First-principles data

According to transition-state theory on rev-vdW-DF2//r2SCAN+rVV10, the reaction Si-H* + AlCl3 → Si-AlCl2* + HCl (ligand exchange on a hydrogen-ended surface) on H/Si(111) at a coverage of one H on each first-layer Si (1.15 nm² cell) (remark: not checked against measurements) has a log10 of the barrier-crossing rate in s⁻¹ per vacant site from the gas phase at 100 °C and 1 Torr of -9.1, a log10 of the barrier-crossing rate in s⁻¹ per vacant site from the gas phase at 200 °C and 1 Torr of -6.8, a log10 of the barrier-crossing rate in s⁻¹ per vacant site from the gas phase at 300 °C and 1 Torr of -5.2, a log10 of the barrier-crossing rate in s⁻¹ per vacant site from the gas phase at 400 °C and 1 Torr of -4.1, a log10 of the rate constant (s⁻¹) for reaction from the adsorbed state at 100 °C of -6.1 and a log10 of the rate constant (s⁻¹) for reaction from the adsorbed state at 200 °C of -2.1.
At the ωB97M-V//ωB97X-D3(BJ) level, the gas-phase dissociation AlCp⁺ → Al + Cp⁺ (remark: not checked against measurements) shows a reaction energy for dissociation at 0 K of 4.73 eV.
At the HSE06 on r2SCAN+rVV10 geometries level, O-doped wurtzite Al0.75Sc0.25N with O on 6.25% of anion sites and charge-compensating vacancies on 2.08% of cation sites ((0001) film at +1% biaxial strain, one quasi-random Al35Sc12N45O3 cell) (remark: this method missed its lab check) shows a calculated bandgap (counting any defect levels) of 4.57 eV.
According to HISS, extra H atom at an interstitial site near the amorphous Al2O3/amorphous InGa3Zn2O8 interface (3.0 Å into the amorphous InGa3Zn2O8 from interface 2, bonded to 1 O at charge +1, bonded to 1 Ga + 1 In at charge -1) (remark: one site in one model; one charge is only metastable; the glass itself may hold the carrier; not converged with the cell's size; its depth differs with its charge; the same calculation in HSE06 missed its lab check) has a trap energy E_T − E_V for the +1/-1 transition, with respect to the a-InGa3Zn2O8 valence band of 4.43 eV.
At the PBE0-D3(BJ) on r2SCAN+rVV10 geometries level, the reaction Si-O + HF → Si-F + H-O of one molecule with one Si-O bond in SiOCN glass (H atomic fraction 11%, model stoichiometry Si40O40N18C10H14) (at one 1.66 Å bond picked as typical, with the attacked Si bonded to 2 O, 1 N and 1 C, and the leaving O to 2 Si at an angle of 120° to the bond) (remark: the glass is a bond-switching model; the attacked bond doesn't fully break) shows a calculated zone-centre energy gap of the cell at the reaction's saddle point of 6.15 eV and a calculated product-state energy gap of the cell at the Gamma point of 6.10 eV.
At the HSE06 ΔSCF on r2SCAN+rVV10 geometries level, a Cl atom (in Cl4H2NSi2; bonded to Si; Cl-Si 2.09 Å) of the adsorbed product of the step N-Si(SiCl3)Cl2* + NH3 → N-Si(SiCl3)Cl(NH2)* + HCl (earlier: Si2Cl6 binds at N-H and loses Cl as HCl; SiCl3 = trichlorosilyl) on β-Si3N4(0001) with 6.0 NH2 and 6.0 NH per nm² (coverage 0.67 per nm²) (remark: not checked against measurements; the product may have lower forms) shows a Cl 2p3/2 binding energy shift relative to Cl bonded to Si in gas-phase Si2Cl6 of -2.70 eV.
According to r2SCAN, an In atom (bonded to 6 O; 3.04 Å from the defect) at interstitial H (charge -1; as a hydroxyl; nearest metals Ga at 2.3 Å, Ga at 2.6 Å, In at 2.9 Å, Ga at 2.9 Å and Zn at 3.0 Å) in melt-quenched amorphous InGaZnO4 (quench rate 270 K/ps) (remark: such values missed their lab check, which had only other elements; a learned potential made the glass; metals trap two of the electrons, and in HSE06 such forms are almost never as stable as charge +1; includes a lasting rearrangement of the glass) has a ¹¹⁵In nuclear quadrupole coupling constant (C_Q) of 166 MHz and a quadrupolar asymmetry of 0.52.
According to r2SCAN, yttrium-doped Al0.75Sc0.25N, rocksalt phase, doping level 8.33% of cation sites (stress-free, one quasi-random Al32Sc12Y4N48 cell) (remark: not checked against measurements) has a lattice parameter a of 4.266 Å.